| formula | symmetry | functional | result |
|---|---|---|---|
| TeS2 | C2 | PBE+D3(BJ) | mean distance from Te to its 2 nearest neighbours 2.523 Å |
| Ag2As2S3Te2Se | Cm | GGA-PBEsol | mean distance from Te to its 2 nearest neighbours 2.674 Å; mean distance from Se to its 2 nearest neighbours 2.637 Å |
| Cs2Ga2Te3S | P1 | GGA-PBE | mean distance from Te to its 2 nearest neighbours 2.663 Å |